According to PBE, the V_Nb^× defect (15-fold site) in γ-Nb5Si3 (calculated in a cell of 32 atoms) has a largest shift of a host atom of 0.177 Å.
At the PBEsol level, the H_i^× defect in wurtzite MgTe (calculated in a cell of 36 atoms) shows a largest shift of a host atom of 0.151 Å.
At the PBEsol level, a neutral H interstitial in Sn2S3Te (R-3m) (24-atom cell) shows a largest shift of a host atom of 0.366 Å.
According to PBEsol, the Te_i^× defect in Sn3SeTe2 (P-3m1, #164) (calculated in a cell of 24 atoms) has a largest shift of a host atom of 0.812 Å.
According to PBEsol, the S_i^× defect in ordered Cd0.5Hg0.5S (P3m1, #156) (calculated in a cell of 36 atoms) has a largest shift of a host atom of 1.008 Å.
At the rev-vdW-DF2 level, a neutral H interstitial in rhombohedral graphite (C) (R-3m) (under -0.75% of biaxial strain in the (0001) plane, 32-atom cell) shows a largest shift of a host atom of 0.295 Å.
According to PBEsol, the O_i^× defect in ordered Ge0.5Si0.5C (P63mc, #186) (calculated in a cell of 32 atoms) has a largest shift of a host atom of 0.395 Å.
At the PBE+D3(BJ) level, a neutral Te interstitial in In2Ga2Se3Te (P3m1) (32-atom cell) shows a largest shift of a host atom of 3.209 Å.
At the PBEsol level, the B_i^× defect in Ti3CN2 (P-3m1, #164) (calculated in a cell of 24 atoms) shows a largest shift of a host atom of 0.452 Å.
According to PBEsol, the Hf_i^× defect in GeHf5N8 (Pm, #6) (calculated in a cell of 28 atoms) has a largest shift of a host atom of 1.815 Å.
At the r²SCAN level, the Sn_Si^× defect in GeSiCSn (P63mc, #186) (calculated in a cell of 32 atoms) shows a largest shift of a host atom of 0.198 Å.
According to PBEsol, the V_O^× defect (site 4 of 6) in Ba2SrTi3O9 (P4mm, #99) (calculated in a cell of 30 atoms) has a largest shift of a host atom of 0.271 Å.